r²SCAN on r²SCAN+rVV10 geometries gives a surface Si atom (bonded to F and 3 O, and to N of the adsorbate; 1.2 Å below the adsorbate-free surface's top heavy atom) beside intact adsorbed SiMe3(NMe2) on α-cristobalite-type SiO2(101) with a surface fluorine concentration of 4.9 × 10¹⁸ atoms m⁻² (coverage = 0.61/nm2) an atoms-in-molecules (AIM) charge on Si in the ground state of 3.23 e and a Q_Bader of Si (final state, incl. core-hole charge) of 3.36 e. r²SCAN on r²SCAN+rVV10 geometries predicts that a surface Si atom (bonded to 3 Si, and to Ir of the adsorbate; 0.2 Å above the adsorbate-free surface's top heavy atom) beside the adsorbed product of the step Si-H* + Ir(acac)3 → Si-Ir(acac)2* + Hacac on H/Si(100)-(2×1) (1 ML, one H per dimer atom) (coverage = 0.85/nm2) (remark: the product may have lower forms) has an atoms-in-molecules (AIM) charge on Si in the ground state of 0.70 e and a Q_Bader of Si (final state, incl. core-hole charge) of -0.78 e. r²SCAN on r²SCAN+rVV10 geometries gives a Si atom (in C9H24NO3Si, which has no bond to the surface; bonded to 3 O and C) of reacted (3-aminopropyl)triethoxysilane (turned into C9H24NO3Si (with H from the slab, with no bond to the surface)) on Ru(0001) with one fcc-bound H atom per top-layer Ru atom (coverage = 0.63/nm2) (remark: other products may be lower; the hole is probably overscreened in this small cell) a Q_Bader of Si (final state, incl. core-hole charge) of 2.90 e and an extra electrons in the adsorbate's Bader volumes with the core hole relative to the ground state (overestimate of charge transfer) of 0.21. DFT-r2SCAN gives P at the N position (P_N) in β-trisilicon tetranitride (charge +2, on the N site with 3 Si at 1.73 Å, atom: Si with 3 N at 1.69 to 1.71 Å and 1 P at 2.19 Å, 2.2 Å from the defect) a QTAIM atomic charge of Si in the ground state of 2.98 e and a change in Si Bader charge relative to the perfect crystal of -0.10 e. r²SCAN on r²SCAN+rVV10 geometries gives a Si atom (bonded to 3 Cl and Si, and to O of the surface) of intact adsorbed Si2Cl6 on bare MgO(100) (coverage 0.71 per nm²) (remark: a bond of the surface opens) an atoms-in-molecules (AIM) charge on Si in the ground state of 2.41 e, a Q_Bader of Si (final state, incl. core-hole charge) of 1.53 e and an extra electrons in the adsorbate's Bader volumes with the core hole relative to the ground state (overestimate of charge transfer) of 0.29. r²SCAN on r²SCAN+rVV10 geometries predicts that a Si atom (bonded to 3 H and Cl) of intact adsorbed SiH3Cl on bare RuAl(110) surface (coverage = 1.00/nm2) (remark: at best metastable, as a reacted form is lower) has an atoms-in-molecules (AIM) charge on Si in the ground state of 2.65 e, a Q_Bader of Si (final state, incl. core-hole charge) of 1.55 e and an extra electrons in the adsorbate's Bader volumes with the core hole relative to the ground state (overestimate of charge transfer) of 0.64. r²SCAN on r²SCAN+rVV10 geometries gives a Si atom (in C3H7Cl2Si; bonded to C and 2 Cl, and to O of the surface) of the adsorbed product of the step O-H* + Si(nPr)Cl3 → O-Si(nPr)Cl2* + HCl on hydroxylated α-Al2O3(0001), with 15.3 bridging OH per nm² (coverage 0.73 per nm²) (remark: the product may have lower forms) an atoms-in-molecules (AIM) charge on Si in the ground state of 2.92 e, a Q_Bader of Si (final state, incl. core-hole charge) of 2.33 e and an extra electrons in the adsorbate's Bader volumes with the core hole relative to the ground state (overestimate of charge transfer) of 0.29. DFT-r2SCAN gives a defect pair of an O-site vacancy and C at the N position (V_O–C_N) in disilicon dinitride oxide (space group Cmc2_1) (q = +1) a QTAIM charge of a single Si atom 1.3 Å away from the defect centre of 2.79 e, an average Bader charge of 2 N atoms 2.5 Å from the defect center of -2.30 e, an average Bader charge of 2 Si atoms 2.6 Å from the defect center of 3.08 e, a QTAIM charge of a single N atom 3.0 Å away from the defect centre of -2.31 e, a QTAIM charge of a single N atom 3.2 Å away from the defect centre of -2.31 e and a QTAIM charge of a single N atom 3.3 Å away from the defect centre of -2.30 e. r²SCAN on r²SCAN+rVV10 geometries predicts that a Si atom (in C3H7Si; bonded to C, and to 4 Mo of the surface) of reacted Si(nPr)Cl3 (split into C3H7Si (on Mo) and 3 × Cl (on Mo)) on bare Mo(110) (coverage 0.89 per nm²) (remark: other products may be lower) has an atoms-in-molecules (AIM) charge on Si in the ground state of 0.42 e, a Q_Bader of Si (final state, incl. core-hole charge) of -0.32 e and an extra electrons in the adsorbate's Bader volumes with the core hole relative to the ground state (overestimate of charge transfer) of 1.38. r²SCAN on r²SCAN+rVV10 geometries predicts that a surface Si atom (bonded to 4 Ni and Si, and to O of the adsorbate; 0.2 Å above the adsorbate-free surface's top heavy atom; one of 3 alike) beside intact adsorbed RuO4 on clean NiSi(010) (Pnma setting, b the shortest axis) (coverage = 0.89/nm2) (remark: the thin slab distorts; the surface is metastable, as it has a lower form; partly dissociated, with a bond stretched by over 18%; at best metastable, as a reacted form is lower) has an atoms-in-molecules (AIM) charge on Si in the ground state of 1.19 e, a Q_Bader of Si (final state, incl. core-hole charge) of 0.55 e and an initial-state Si 2p3/2 CLS range over like atoms (max − min) of 0.25 eV. r²SCAN on r²SCAN+rVV10 geometries predicts that a surface Si atom (bonded to 3 Co and Si, and to Mo of the adsorbate; 0.1 Å above the adsorbate-free surface's top heavy atom) beside intact adsorbed Mo(CO)6 on (111)-oriented CoSi2 with a bare surface ending in the atomic planes Si, Co, Si (coverage = 0.91/nm2) (remark: at best metastable, as a reacted form is lower) has an atoms-in-molecules (AIM) charge on Si in the ground state of 0.47 e and a Q_Bader of Si (final state, incl. core-hole charge) of -0.41 e. DFT-r2SCAN gives a C-site vacancy (V_C) in 4H-carborundum (space group P6_3mc) (4H host, defect of charge 0 at the C site having 4 Si atoms 1.89 Å away) (remark: the vacancy's electrons may be shared out unevenly) an average Bader charge of 2 Si atoms 1.8 Å from the defect center of 1.96 e, an average Bader charge of 2 Si atoms 1.9 Å from the defect center of 1.97 e, a QTAIM charge of a single C atom 2.9 Å away from the defect centre of -2.63 e, an average Bader charge of 3 C atoms 3.0 Å from the defect center of -2.64 e, an average Bader charge of 8 C atoms 3.1 Å from the defect center of -2.74 e and an average Bader charge of 2 Si atoms 4.7 Å from the defect center of 2.68 e. r²SCAN (VASP) predicts that Si_P at the (111) CTB in indium monophosphide (space group F-43m) (twinned by rotation, not reflection, net charge -1) has a Q_Bader(Si), site nearest the fault plane of -0.4 e, a minimum Si–In separation for the site nearest the fault plane of 2.547 Å, an off-site shift Δr(Si) at the site closest to the fault of 0.00 Å, a Bader charge on Si in the bulk-like region far from the fault of -0.4 e, a smallest silicon–indium separation well away from the fault of 2.547 Å and an off-center displacement of Si far from the fault of 0.00 Å. r²SCAN on r²SCAN+rVV10 geometries predicts that a Si atom (in Cl2Si; bonded to 2 Cl, and to 4 W of the surface) of reacted Si2Cl6 (split into ClSi (on W), Cl2Si (on W) and 3 × Cl (on W)) on bare W(110) surface (coverage = 0.88/nm2) (remark: other products may be lower) has an atoms-in-molecules (AIM) charge on Si in the ground state of 1.00 e, a Q_Bader of Si (final state, incl. core-hole charge) of 0.23 e and an extra electrons in the adsorbate's Bader volumes with the core hole relative to the ground state (overestimate of charge transfer) of 1.36. r²SCAN on r²SCAN+rVV10 geometries predicts that a Si atom (in C3H9Si; bonded to 3 C, and to O of the surface) of the adsorbed product of the step O-H* + SiMe3(NMe2) → O-SiMe3* + HNMe2 on hydroxylated rutile SnO2(110), with 4.7 terminal OH and 4.7 bridging OH per nm² (coverage = 0.78/nm2) (remark: the product may have lower forms) has an atoms-in-molecules (AIM) charge on Si in the ground state of 2.90 e, a Q_Bader of Si (final state, incl. core-hole charge) of 2.27 e and an extra electrons in the adsorbate's Bader volumes with the core hole relative to the ground state (overestimate of charge transfer) of 0.23. r²SCAN on r²SCAN+rVV10 geometries gives a surface Si atom (bonded to H, Si and Ge, and to O of the adsorbate; level with the adsorbate-free surface's top heavy atom) beside reacted SOCl2 (split into ClOS (on Si) and Cl (on Ge)) on hydrogen-passivated Si0.5Ge0.5(100)-2×1 surface (one H on each dimer atom) (coverage = 0.82/nm2) (remark: one random arrangement of the alloy; other products may be lower) an atoms-in-molecules (AIM) charge on Si in the ground state of 1.51 e and a Q_Bader of Si (final state, incl. core-hole charge) of 0.64 e. DFT-r2SCAN gives a Si atom (bonded to 4 O at 1.59 to 1.67 Å; 5.4 Å into the amorphous SiO2 from the electrode's outer plane) in a stack of amorphous SiO2 between TaN(001) electrodes with 4.0 more O per nm² (remark: one small model of the interface) a silicon net charge from Bader partitioning of the ground-state density of 3.32 e and a core-hole-induced increase in on-site electron occupation for bands within about 1 eV of EF of 0.02.